Simulation summary

* CuAu-ordered CuInS2 (P-4m2, #115): PBE+D3(BJ) (remark: doubtful: so small a gap may close between the k-points) calculated band gap E_g 0.09 eV [lab value: CuInS2 (chalcopyrite, I-42d): band gap = 1.54 eV (298 K)]
* ordered Hf0.5Zr0.5SnO4 (C222, #21): PBEsol cell volume per atom 14.0 Å^3/atom
* FeCo2BSn (P4/mmm, #123): r²SCAN total magnetic moment per atom 0.77 μB/atom
* LaThAg4 (P6/mmm, #191), 2 + 2 superlattice: PET-OMat-S (machine-learned potential) cell volume per atom 24.1 Å^3/atom
* ZrS2, 2D sheet: rev-vdW-DF2 E_vac − E_CBM 5.47 eV
* TaS2, 2D sheet, two layers, parallel, S over a deeper S: r²SCAN+D3(BJ) work function φ 5.12 eV
* MnFeCo6 (Pmm2, #25), 1 + 1 superlattice: PBE (remark: doubtful) mean density of states in a window of roughly ±0.4 eV centred on E_F 1.276 states/eV per atom, spin polarisation near the Fermi level -23.92 %, highest spin magnetic moment among all atomic sites 2.408 μB
* Ge2SbScSe5, 2D sheet, two layers, parallel, Se over Sb: rev-vdW-DF2 a 3.966 Å, average nearest-neighbour interatomic distance 2.759 Å, distance between the outermost atomic planes 29.28 Å, distance between the centres of the two layers 16.16 Å